Crystal; Space group; Method; Bulk modulus B [GPa]
TiNi4; R-3m; PET-OMat-S (machine-learned potential); 167